DFT results

According to PBE0@PBE, a (010)-oriented surface of orthorhombic CdMg₂O₃ (Immm) (6.7 Å slab) has a computed smallest direct gap of 3.961 eV.
At the DFT (LDA) level, monoclinic Al₄GeO₈ (C2/m) shows a computed smallest direct gap of 3.997 eV.